crystal	symmetry	case	theory	remark	result	experiment
NaAuHPS4	P1	-	SevenNet-l3i5 (machine-learned potential)	-	formation energy -0.41 eV/atom	-
MgY3O	#221	-	MACE-MPA-0 (machine-learned potential)	-	shear modulus (Hill average) 41.85 GPa; Young's modulus (Hill average) 105.4 GPa; elastic constant C11 112.3 GPa; elastic constant C12 52.99 GPa; elastic constant C44 52.69 GPa; Poisson's ratio (Hill average) 0.259	-
LaPtZnAl2	#107	-	AM05+SOC	-	density of states within about 0.2 eV of the Fermi level 0.588 states/eV per atom	-
Al4Sb3As	#166	-	DFT (LDA)	doubtful: it includes the strain energy of another functional's geometry	formation energy -0.05 eV/atom	-
C15 NbCr2	-	+1.5% (001) biaxial strain	hybrid DFT (HSE06)	-	density of states within about 0.2 eV of the Fermi level 0.565 states/eV per atom; energy relative to the unstrained cell -0.440 meV/atom; mean in-plane stress, positive in tension -1.839 GPa	-
TaGeP	#129	-	hybrid DFT (HSE06)	-	lowest optical phonon at the zone centre (negative if imaginary) 84.67 cm⁻¹	-
BaSrAl2Ga2O8	#147	+1% (0001) biaxial strain	DFT (r2SCAN)	-	strain normal to the (0001) plane -0.771 %	-
Ga4As3Sb	#121	-	hybrid DFT (HSE06)	-	calculated band gap 0.96 eV	GaAs0.75Sb0.25 (alloy, F-43m): band gap 1.08 eV (film, 300 K, photoemission)